formula & symmetry & case & functional & remark & result \\
\hline
TaCo2B2 & I4/mmm & - & HSE03 & - & DOS near EF (about ±0.2 eV) 0.359 states/eV per atom; G_Hill 214.0 GPa; Hill-averaged Young's modulus 525.3 GPa; single-crystal elastic constant C11 543.8 GPa; single-crystal elastic constant C12 221.1 GPa; single-crystal elastic constant C13 194.6 GPa \\
LuC3O6H3 & R3m & - & DFT (PBEsol) & - & formation energy per atom -1.5 eV atom⁻¹ \\
TiNbCN & #25 & - & HSE06 hybrid DFT & doubtful: it includes the strain energy of another functional's geometry & formation energy per atom -0.7 eV atom⁻¹ \\
Sr3CoO6 & #12 & constrained to the Ba3CoO6 lattice & PBEsol+SOC & - & DOS near EF (about ±0.2 eV) 0.646 states/eV per atom; largest single-site spin moment (m_max) 1.440 μ_B; largest magnitude of the atomic orbital moment μL 0.042 μ_B \\
Sn2Cd2Se3Te & #6 & constrained to the Zn2Cd2Se3Te lattice & DFT (PBEsol) & - & DOS near EF (about ±0.2 eV) 0.082 states/eV per atom \\
LiCu2Si & Fm-3m & at 20 GPa & PET-OMAD-S (machine-learned potential) & - & bulk modulus 198 GPa \\
TiP2O6F2 & #164 & - & HSE06+D3 & - & volume per atom 13 Å³/atom \\
MgLa2Zn3Al4 & #115 & - & r2SCAN meta-GGA & - & lattice constant a 4.345 Å; lattice constant c 11.02 Å; ρ_calc 4.839 g/cm³; nearest-neighbor distance averaged over all atoms 2.718 Å \\
Sr2Nb2S7 & #36 & - & r2SCAN meta-GGA & - & effective mass of electrons 1.10 m_0 \\
InGa5BAs7 & R3m & +1.5% uniaxial strain along [0001] & r2SCAN meta-GGA & - & mean transverse normal strain -0.278 % \\
AgCd2AlTe4 & #121 & +1.5% biaxial strain parallel to (001) & DFT (PBEsol) & without LO-TO splitting & highest phonon wavenumber at q = 0 (without LO–TO splitting) 295 cm⁻¹ \\
CuTaO3 & #167 & - & SevenNet-l3i5+D3(BJ) (machine-learned potential) & - & bulk modulus 220 GPa \\